DFT results

ordered Mg0.8Zn0.2Se (R3m), P = 6 GPa
functional: r2SCAN
static dielectric constant: 6.7

chalcopyrite cadmium germanium arsenide
functional: PET-OMAD-S (machine-learned potential)
volume: 25.0 Å³/atom

Au4Al (I4/m)
functional: PBEsol
lattice constant a: 7.272 Å
lattice constant c: 3.125 Å
density: 16.37 g/cm³
mean distance to the nearest neighbour: 2.633 Å
mean distance from Au to its 12 nearest neighbours: 2.907 Å
experimental value: Au4Al (cubic): density = 16.38 g/cm³ (X-ray density from lattice constant)

HgZn3Te3S (Cm)
functional: PET-OMAD-S (machine-learned potential)
transverse speed of sound in a polycrystal: 1.818 km/s
elastic Debye temperature: 201.6 K

α-cristobalite silica (P4_12_12), +1% uniaxial strain parallel to [001]
functional: non-SCC DFTB (tight binding)
energy relative to the unstrained cell: 0.157 meV/atom
uniaxial stress, positive in tension: 0.376 GPa

Rb2NaIrO6 (Fm-3m)
functional: HSE06
computed smallest direct gap: 1.348 eV
median energy of the optical transitions: 2.993 eV

ordered Mg0.5Cd0.5Se0.5Te0.25S0.25 (P1)
functional: PBEsol
volume: 27.7 Å³/atom

LaCo2Si2 (Fmmm)
functional: HSE12s+SOC
computed band gap: 0.00 eV

ordered Sn0.5Ge0.4Si0.1 (Imm2), strained +0.75% in shear between [001] and [100]
functional: HSE06
energy relative to the unstrained cell: 0.224 meV/atom
shear stress: 0.337 GPa

Ti4AuGaC2 (P-6m2)
functional: MS2
computed band gap: 0.00 eV

SrMgAu2Si2 (P-3m1)
functional: HSE06
volume: 20.3 Å³/atom

Ag2HgSnS4 (I-42m)
functional: PBEsol+D3(BJ)
formation energy: -0.29 eV/atom

Al6SbAs5 (Cm)
functional: TASK
remark: doubtful
electron effective mass: 0.21 m_e

Fe2Ni2In (R-3m)
functional: PBEsol
elastic constant C13: 111.1 GPa
elastic constant C33: 236.9 GPa
elastic constant C44: 45.61 GPa
largest spin moment on one atom: 2.622 μB
Poisson's ratio (Hill average): 0.392
longitudinal speed of sound in a polycrystal: 4.926 km/s

VNbN2 (Pmm2)
functional: LDA
computed band gap: 0.00 eV

CsRb2MnO4 (I-4), cell parameters taken from CsRb2ReO4
functional: r2SCAN
remark: without LO-TO splitting
highest zone-center phonon: 806 cm-1

iron monoboride (Cmcm), +1.2% equibiaxial strain in (001)
functional: MACE-MPA-0 (machine-learned potential)
lowest optical phonon at the zone centre (negative if imaginary): 210.3 cm⁻¹

LuInSb2O8 (Cm)
functional: r2SCAN
lowest optical phonon at the zone centre (negative if imaginary): 79.33 cm⁻¹
mean electronic relative permittivity: 3.633
long-wavelength refractive index (mean over directions): 1.906

solid hydrogen peroxide (HO) (P4_12_12), P = 4 GPa
functional: DD-RSH-CAM
computed band gap: 10.98 eV

ScHfTi2P2 (I4mm)
functional: PET-MAD-S 1.6 (machine-learned potential)
volume: 16.1 Å³/atom

YAlF6 (Fm-3m)
functional: PBEsol
lowest optical phonon at the zone centre (negative if imaginary): 23.24 cm⁻¹
mean electronic relative permittivity: 1.969
long-wavelength refractive index (mean over directions): 1.403
birefringence (extraordinary less ordinary index): 0.000

MgCuAl (P-62m)
functional: r2SCAN+SOC
formation energy: -0.13 eV/atom

Mg2Sn2GeO8 (C2)
functional: r2SCAN
highest zone-centre vibration of the computed cell: 702.1 cm⁻¹
energy of mixing from Mg2Ge3O8 and Mg2Sn3O8 in the C2/m structure: 18.47 meV/atom

Cu2CrS4 (P-42m)
functional: r2SCAN+rVV10
lattice constant a: 5.207 Å
lattice constant c: 5.124 Å
density: 3.673 g/cm³
mean distance to the nearest neighbour: 2.160 Å
shortest distance from Cr to its first shell of neighbours: 2.125 Å
longest distance from Cr to its first shell of neighbours: 2.125 Å